| formula | symmetry | system | theory | mean atomic volume [Å³/atom] |
|---|---|---|---|---|
| Mg2AuNi | P4/mmm, #123 | - | rMS-RPBEl | 15.9 |
| CaZn2SnSi | I-4m2, #119 | - | GAM | 20.9 |
| Ti4AlN2S | P-6m2, #187 | - | hybrid DFT (HSE06) | 12.4 |
| CaPdRuSiGe | C222_1, #20 | - | PET-OMat-S (machine-learned potential) | 17.9 |
| YMgRh2Ge2 | P-3m1 | - | DFT (LDA) | 16.7 |
| Be2Zn3Se4Te | R3m, #160 | - | DFT (r2SCAN) | 21.6 |
| SrMg2P2 | P-3m1, #164 | - | DFT (PBEsol) | 22.7 |
| Ti2Ru3P2 | R3m, #160 | - | DFT (PBEsol) | 13.9 |
| SnTiGe2Te2 | P4mm, #99 | +1.2% strain applied along the [001] axis | rev-vdW-DF2 | 22.9 |
| Cs4Sn4Br5Cl7 | Pm | - | hybrid DFT (HSE06) | 35.8 |
| YPd2Al3 | P6/mmm, #191 | - | DFT (r2SCAN) | 17.4 |
| Ti2AlN | R3m, #160 | - | DFT (r2SCAN) | 13.1 |
| LaPtSbO6 | P312, #149 | - | DFT (r2SCAN) | 14.0 |
| GaB3P4 | Cm, #8 | - | DFT (PBEsol) | 13.5 |
| AuBPAs | Pmm2 | - | DFT (r2SCAN) | 16.4 |
| MoInO4 | Cmmm, #65 | - | DFT (r2SCAN) | 12.0 |
| InGaBAs3 | Imm2, #44 | - | DFT (r2SCAN) | 21.2 |
| β-InSe | - | +1% strain applied along the [11-20] axis | r2SCAN+D4 | 30.1 |
| Cs2Ag2HfS4 | C222 | - | rev-vdW-DF2 | 28.9 |
| ordered Cd0.6Hg0.4Se0.2Te0.8 | R3m, #160 | -0.8% isotropic strain within the (10-10) plane | SevenNet-0 (machine-learned potential) | 35.1 |
| Mn3HgTe4 | P1, #1 | +3% strain applied along the [010] axis | PET-OMat-S (machine-learned potential) | 33.5 |
| Sc2PBi | P6_3/mmc, #194 | +1% isotropic strain within the (11-20) plane | PET-OMAD-S (machine-learned potential) | 21.9 |
| Y6As2PSb3 | C2/m, #12 | - | HSE12 | 26.7 |
| In3Al2AsSb4 | R3m | - | DFT (LDA) | 30.3 |